DFT results

compound & system & theory & remark & transition-state Rh–C bond length for the bond being broken [Å] & magnitude of the imaginary frequency at the transition state in the rigid-slab approximation [cm⁻¹] & q$_{Bader}$(ads) at the TS [e] & zero-point energy contribution to the forward activation barrier [eV] \\
\hline
elementary step RhCl(CO)$_2$* → RhCl(CO)* + CO* on Rh(111) at an Al precoverage of 11.9 nm⁻² & 1.01 nm² cell & rev-vdW-DF2 & the search may have missed a lower arrangement of the layer & 2.60 & 66 & -2.69 & -0.04 \\